Compound & Space group & Case & Method & Density of states within about 0.2 eV of the Fermi energy [states/eV per atom] \\
\hline
Ba2MgIn3 & Cm & at 2 GPa & optB88-vdW & 0.572 \\